AgAu4CuSn6 in R3 was studied in DFT-PBEsol, where its DOS near E_F (about ±0.4 eV) equals 0.359 states/eV per atom.

ZnGeHfSnO6 in #146 was studied in MACE-MPA-0 (machine-learned potential) (remark: doubtful: the cell and its end members may not have kept one structure), where its E_mix (ref. ZnGeSn2O6 and ZnGeHf2O6, both R3) equals 5.119 meV/atom.

Na2Pt in P63/mmc was studied in rev-vdW-DF2, where its calculated energy gap equals 0.00 eV.

Within vdW-DF-C09, cadmium chloride in #164 is found to have an isotropic shear modulus μ (Hill approximation) of 12.56 GPa, a Young's modulus E in the Hill approximation of 32.47 GPa, an elastic modulus C11 of 60.10 GPa, an elastic modulus C12 of 21.82 GPa, an elastic modulus C13 of 15.35 GPa and an elastic modulus C33 of 28.52 GPa.

Within HSE06@PBE, willemite-II silicon nitride is found to have a calculated energy gap of 5.55 eV. When Si3N4 (c (cubic), Fd-3m) is measured, the band gap is 4.8 eV.

Within DFT-PBEsol, a (110)-oriented surface of CsCl-type ruthenium monosilicide in #221 (thickness t = 6.2 Å) is found to have an electron work function of 4.96 eV.

A (100)-oriented surface of alpha-cristobalite silica in #92 (thickness t = 12.7 Å) was studied in DFT-PBE, where its surface energy per unit area equals 1.90 J/m2. When SiO2 (amorphous) is measured, the mean surface energy is 0.26 J/m² (296 K, total surface energy (enthalpy), heat of solution).

A 2D sheet of Bi2Sb4Se3Te6 in #12 (2 layers thick) was studied in PBE+D3(BJ), where its nearest-neighbor distance averaged over all atoms equals 2.989 angstrom, its thickness d from the bottommost to the topmost atom equals 17.12 angstrom and its average interlayer spacing equals 9.908 angstrom.

Bi4S4BrCl3 in #6 was studied in PBE+D3(BJ), where its formation energy per atom equals -0.77 eV per atom.

cubic perovskite strontium stannate was studied in DFT-PBEsol, where its unit-cell parameter a equals 4.055 angstrom, its mass density equals 6.332 g/cm3, its nearest-neighbor distance averaged over all atoms equals 2.196 angstrom and its avg. distance from Sr to its 12 NNs equals 2.868 angstrom. Measurements on SrSnO3 (orthorhombic, Pnma) find a density of 6.56 g/cm³ (powder, X-ray density).

A (101)-oriented surface of NiGa2Se4 in #121 (thickness t = 9.8 Å) was studied in DFT-PBE, where its nearest-neighbor distance averaged over all atoms equals 2.374 angstrom, its slab thickness between the outermost nuclei equals 9.007 angstrom and its shortest interatomic distance equals 2.308 angstrom.

Within PET-MAD-S 1.6+D3(BJ) (machine-learned potential), a neutral vacancy on the tin sublattice (next to 5 S and 1 Se) in Sn2S3Se in #44 (24-atom supercell, referenced to the pure elements) is found to have a formation energy E_f of 3.47 eV.